{"formula": "orthorhombic Ta3B4", "sg": "No. 71", "case": "(1 1 2) facet", "xc": "r2SCAN", "work function φ [eV]": 4.40}
{"formula": "orthorhombic Y4BiS2", "sg": "No. 63", "case": "(0 1 2) facet", "xc": "r2SCAN+rVV10", "work function φ [eV]": 3.58}
{"formula": "tetragonal Li8Mg", "sg": "No. 139", "case": "(1 1 0) facet", "xc": "r2SCAN", "work function φ [eV]": 3.27}
{"formula": "hexagonal MgTiO2", "sg": "No. 194", "case": "(10-10) facet", "xc": "r2SCAN", "work function φ [eV]": 2.96}
{"formula": "orthorhombic Sc5Ir4Ga", "sg": "No. 65", "case": "(1 0 0) facet", "xc": "r2SCAN", "work function φ [eV]": 3.94}
{"formula": "tetragonal Ta4Ni2Rh3Ir7", "sg": "No. 115", "case": "(1 1 2) facet, no spin", "xc": "r2SCAN", "work function φ [eV]": 4.62}
{"formula": "trigonal Mg2MnN2", "sg": "No. 164", "case": "(0001) facet", "xc": "r2SCAN+rVV10", "work function φ [eV]": 2.41}
{"formula": "hexagonal Pt5Al", "sg": "No. 189", "case": "(10-12) facet", "xc": "r2SCAN", "work function φ [eV]": 5.21}
{"formula": "orthorhombic Sc2Hf2ZrSi3", "sg": "No. 63", "case": "(3 1 2) facet", "xc": "r2SCAN", "work function φ [eV]": 3.70}
{"formula": "Zr2MnGe2", "sg": "P4/mbm", "case": "(201) surface", "xc": "r2SCAN", "work function φ [eV]": 4.20}
{"formula": "orthorhombic SrLaNiCu2", "sg": "No. 63", "case": "(1 3 1) facet, no spin", "xc": "r2SCAN", "work function φ [eV]": 2.95}
{"formula": "tetragonal Y2NiRhBi2", "sg": "No. 115", "case": "(0 0 1) facet, no spin", "xc": "r2SCAN", "work function φ [eV]": 3.85}
{"formula": "cubic Ru2ZnSn", "sg": "No. 225", "case": "(2 1 0) facet", "xc": "r2SCAN+rVV10", "work function φ [eV]": 4.42}
{"formula": "orthorhombic Sc2ZrO4", "sg": "No. 63", "case": "(1 3 0) facet", "xc": "r2SCAN", "work function φ [eV]": 2.80}
{"formula": "rhombohedral WMo2C2O2", "sg": "No. 166", "case": "(01-15) facet", "xc": "r2SCAN", "work function φ [eV]": 4.99}
{"formula": "C54 TiSi2", "sg": "Fddd", "case": "(111) surface", "xc": "r2SCAN", "work function φ [eV]": 4.52, "expt.": "TiSi2 (Fddd): work function 4 eV (approximate mid-value of reported values)"}
{"formula": "MoAlSi", "sg": "P3212", "case": "(0001) surface", "xc": "r2SCAN", "work function φ [eV]": 4.08}
{"formula": "orthorhombic Mn5As4", "sg": "No. 36", "case": "(0 1 0) facet", "xc": "r2SCAN", "work function φ [eV]": 4.23}
{"formula": "monoclinic Zr3H5", "sg": "No. 12", "case": "(0 0 1) facet, another cut", "xc": "r2SCAN", "work function φ [eV]": 3.91}
{"formula": "tetragonal SrThSb", "sg": "No. 129", "case": "(0 0 1) facet", "xc": "r2SCAN+rVV10", "work function φ [eV]": 1.76}
{"formula": "rhombohedral CsLa2Y2Te5", "sg": "No. 166", "case": "(10-17) facet", "xc": "r2SCAN+rVV10", "work function φ [eV]": 2.62}
{"formula": "trigonal LiRu3", "sg": "No. 164", "case": "(0001) facet", "xc": "r2SCAN", "work function φ [eV]": 3.66}
{"formula": "rhombohedral Zr4CuAl7", "sg": "No. 166", "case": "(10-11) facet", "xc": "r2SCAN", "work function φ [eV]": 4.03}
{"formula": "orthorhombic Cr2RhO6", "sg": "No. 65", "case": "(1 0 0) facet", "xc": "r2SCAN", "work function φ [eV]": 6.24}
{"formula": "rhombohedral Ni4Zn2AlGe", "sg": "No. 166", "case": "(01-18) facet, no spin", "xc": "r2SCAN", "work function φ [eV]": 4.85}
{"formula": "Lu2RuAl", "sg": "Amm2", "case": "(010) surface", "xc": "r2SCAN", "work function φ [eV]": 3.15}
{"formula": "W4BeB4", "sg": "Cmcm", "case": "(151) surface", "xc": "r2SCAN", "work function φ [eV]": 4.78}
{"formula": "trigonal Ag3O", "sg": "No. 162", "case": "(10-10) facet", "xc": "r2SCAN", "work function φ [eV]": 4.98}
{"formula": "tetragonal V2Re", "sg": "No. 139", "case": "(1 0 1) facet", "xc": "LDA", "work function φ [eV]": 4.13}
{"formula": "TiWFe4Al2", "sg": "P4/mmm", "case": "(111) surface, no spin", "xc": "r2SCAN", "work function φ [eV]": 4.14}
{"formula": "tetragonal OsInGa2", "sg": "No. 113", "case": "(1 0 0) facet", "xc": "r2SCAN+rVV10", "work function φ [eV]": 4.65}
{"formula": "triclinic Nb6O", "sg": "No. 2", "case": "(1 1 1) facet", "xc": "r2SCAN", "work function φ [eV]": 3.45}